Calculated properties

Crystal; Symmetry; Case; Theory; Remark; Result
InAl3As4; P-43m; Cu on In's site, an ordered alloy; HSE06; this method missed its lab check on levels; "ZPL energy for electron capture by the -1 charge state 1.18 eV; lattice reorganization energy λ (e⁻ capture, initial q = -1) 0.19 eV; mean phonon energy Eph for capture of an electron by the -1 charge state 29 meV; lower-bound estimate of the Huang–Rhys parameter S for electron trapping in charge state -1 6.5; classical electron capture barrier for charge state -1 1.29 eV; luminescence band maximum for radiative capture of an electron by the defect with charge -1 0.99 eV"
cubic GaP; -; substitutional potassium on the gallium site; DD-RSH-CAM; -; "E_ZPL (hole capture, initial charge -2) 1.30 eV; Franck-Condon shift dFC for capture of a hole by a center of charge -2 0.38 eV; average phonon energy for hole capture in charge state -2 23 meV; lower bound on the HR factor for hole capture at charge -2 16.6; classical NMP hole-capture barrier (initial charge state -2) 0.55 eV; emission peak energy for radiative hole capture in charge state -2 0.92 eV"
Al3GaP4; P-43m; substitutional barium on the aluminum site, atomically ordered alloy; DD-RSH-CAM; "a lower state may be missing; this method missed its lab check on levels"; "ZPL energy for electron capture by the 0 charge state 1.28 eV; lattice reorganization energy λ (e⁻ capture, initial q = 0) 0.22 eV; mean phonon energy Eph for capture of an electron by the 0 charge state 28 meV; lower-bound estimate of the Huang–Rhys parameter S for electron trapping in charge state 0 7.7; classical electron capture barrier for charge state 0 1.28 eV; luminescence band maximum for radiative capture of an electron by the defect with charge 0 1.06 eV"
Si2CN4; Aea2; nickel interstitial; r2SCAN with HSE06 band edges; a lower state may be missing; "ZPL energy for electron capture by the +1 charge state 2.95 eV; lattice reorganization energy λ (e⁻ capture, initial q = +1) 1.75 eV; PL band width W(300 K) for electron capture by the +1 state 0.81 eV"
ordered inverse spinel SnZn2O4; P4_122; substitutional rhenium on the zinc site, at the 4a Wyckoff position with 6 O nearest neighbours, average distance 2.13 Å; DD-RSH-CAM; -; "ZPL energy for electron capture by the +3 charge state 2.92 eV; lattice reorganization energy λ (e⁻ capture, initial q = +3) 1.17 eV; mean phonon energy Eph for capture of an electron by the +3 charge state 76 meV; lower-bound estimate of the Huang–Rhys parameter S for electron trapping in charge state +3 15.4; classical electron capture barrier for charge state +3 0.66 eV; luminescence band maximum for radiative capture of an electron by the defect with charge +3 1.75 eV"
Al3InP4; P-43m; substitutional chromium on the indium site, atomically ordered alloy; r2SCAN with HSE06 band edges; this method missed its lab check on levels; "E_ZPL (hole capture, initial charge -1) 1.52 eV; Franck-Condon shift dFC for capture of a hole by a center of charge -1 0.19 eV; average phonon energy for hole capture in charge state -1 37 meV; lower bound on the HR factor for hole capture at charge -1 5.1; classical NMP hole-capture barrier (initial charge state -1) 2.35 eV; emission FWHM at room temperature for hole capture in charge state -1 0.25 eV"
Al7BN8; Cm; platinum interstitial, atomically ordered alloy; r2SCAN with HSE06 band edges; a lower state may be missing; "ZPL energy for electron capture by the +1 charge state 3.59 eV; lattice reorganization energy λ (e⁻ capture, initial q = +1) 0.81 eV; mean phonon energy Eph for capture of an electron by the +1 charge state 80 meV; lower-bound estimate of the Huang–Rhys parameter S for electron trapping in charge state +1 10.1; classical electron capture barrier for charge state +1 2.40 eV; PL band width W(300 K) for electron capture by the +1 state 0.63 eV"
cubic CdS; F-43m; substitutional palladium on the cadmium site; HSE06; -; "E_ZPL (hole capture, initial charge -1) 1.53 eV; Franck-Condon shift dFC for capture of a hole by a center of charge -1 0.26 eV; average phonon energy for hole capture in charge state -1 29 meV; lower bound on the HR factor for hole capture at charge -1 8.9; classical NMP hole-capture barrier (initial charge state -1) 1.55 eV; emission peak energy for radiative hole capture in charge state -1 1.27 eV"
luzonite Ga3AlAs4; P-43m; K on Ga's site, an ordered alloy; DD-RSH-CAM; a charge may not be stable; "ZPL energy for electron capture by the -1 charge state 1.05 eV; lattice reorganization energy λ (e⁻ capture, initial q = -1) 0.36 eV; mean phonon energy Eph for capture of an electron by the -1 charge state 14 meV; classical electron capture barrier for charge state -1 0.33 eV; luminescence band maximum for radiative capture of an electron by the defect with charge -1 0.69 eV; PL band width W(300 K) for electron capture by the -1 state 0.33 eV"
Zn3MgSe4; P-43m; substitutional germanium on the zinc site, atomically ordered alloy; r2SCAN with HSE06 band edges; -; "E_ZPL (hole capture, initial charge 0) 1.35 eV; Franck-Condon shift dFC for capture of a hole by a center of charge 0 0.41 eV; average phonon energy for hole capture in charge state 0 21 meV; lower bound on the HR factor for hole capture at charge 0 19.5; classical NMP hole-capture barrier (initial charge state 0) 0.54 eV; emission FWHM at room temperature for hole capture in charge state 0 0.35 eV"
zinc-blende BP; F-43m; Pt on B's site; DD-RSH-CAM; -; "ZPL energy for electron capture by the +1 charge state 1.12 eV; lattice reorganization energy λ (e⁻ capture, initial q = +1) 0.11 eV; mean phonon energy Eph for capture of an electron by the +1 charge state 60 meV; lower-bound estimate of the Huang–Rhys parameter S for electron trapping in charge state +1 1.9; classical electron capture barrier for charge state +1 2.22 eV; luminescence band maximum for radiative capture of an electron by the defect with charge +1 1.01 eV"
CdMg3Te4; P-43m; substitutional rhodium on the magnesium site, atomically ordered alloy; HSE06; -; "E_ZPL (hole capture, initial charge -1) 1.75 eV; Franck-Condon shift dFC for capture of a hole by a center of charge -1 0.32 eV; average phonon energy for hole capture in charge state -1 18 meV; lower bound on the HR factor for hole capture at charge -1 17.4; classical NMP hole-capture barrier (initial charge state -1) 1.62 eV; emission peak energy for radiative hole capture in charge state -1 1.43 eV"
wurtzite BeO; P63mc; Cd on Be's site; r2SCAN with HSE06 band edges; a charge may not be stable; "E_ZPL (hole capture, initial charge -1) 8.10 eV; Franck-Condon shift dFC for capture of a hole by a center of charge -1 1.28 eV; average phonon energy for hole capture in charge state -1 95 meV; lower bound on the HR factor for hole capture at charge -1 13.5; classical NMP hole-capture barrier (initial charge state -1) 9.04 eV; emission FWHM at room temperature for hole capture in charge state -1 0.84 eV"
AlGa3P4; P-43m; substitutional iron on the gallium site, atomically ordered alloy; DD-RSH-CAM; this method missed its lab check on levels; "ZPL energy for electron capture by the 0 charge state 1.43 eV; lattice reorganization energy λ (e⁻ capture, initial q = 0) 0.13 eV; mean phonon energy Eph for capture of an electron by the 0 charge state 41 meV; lower-bound estimate of the Huang–Rhys parameter S for electron trapping in charge state 0 3.2; classical electron capture barrier for charge state 0 3.24 eV; luminescence band maximum for radiative capture of an electron by the defect with charge 0 1.30 eV"
ZnMgO2; Pmc2_1; substitutional sodium on the zinc site, atomically ordered alloy; r2SCAN with HSE06 band edges + a polaron self-interaction correction; this method missed its lab check on levels; "ZPL energy for electron capture by the 0 charge state 2.68 eV; lattice reorganization energy λ (e⁻ capture, initial q = 0) 0.80 eV; mean phonon energy Eph for capture of an electron by the 0 charge state 57 meV; lower-bound estimate of the Huang–Rhys parameter S for electron trapping in charge state 0 13.9; classical electron capture barrier for charge state 0 1.11 eV; PL band width W(300 K) for electron capture by the 0 state 0.56 eV"
YAl3N4; Cm; Pd on Al's site, an ordered alloy, on the 2a site with 4 N neighbours at a mean 1.95 Å; HSE06; -; "ZPL energy for electron capture by the 0 charge state 2.02 eV; lattice reorganization energy λ (e⁻ capture, initial q = 0) 0.69 eV; mean phonon energy Eph for capture of an electron by the 0 charge state 72 meV; lower-bound estimate of the Huang–Rhys parameter S for electron trapping in charge state 0 9.6; classical electron capture barrier for charge state 0 0.63 eV; luminescence band maximum for radiative capture of an electron by the defect with charge 0 1.32 eV"
zircon-type HfSiO4; -; substitutional tungsten on the hafnium site; DD-RSH-CAM; -; "E_ZPL (hole capture, initial charge 0) 4.78 eV; Franck-Condon shift dFC for capture of a hole by a center of charge 0 1.58 eV; average phonon energy for hole capture in charge state 0 63 meV; lower bound on the HR factor for hole capture at charge 0 25.1; classical NMP hole-capture barrier (initial charge state 0) 1.62 eV; emission peak energy for radiative hole capture in charge state 0 3.20 eV"
AlInP2; P-4m2; substitutional germanium on the phosphorus site; HSE06; not checked against measurements; "ZPL energy for electron capture by the 0 charge state 1.61 eV; lattice reorganization energy λ (e⁻ capture, initial q = 0) 0.30 eV; mean phonon energy Eph for capture of an electron by the 0 charge state 29 meV; lower-bound estimate of the Huang–Rhys parameter S for electron trapping in charge state 0 10.3; classical electron capture barrier for charge state 0 1.43 eV; luminescence band maximum for radiative capture of an electron by the defect with charge 0 1.31 eV"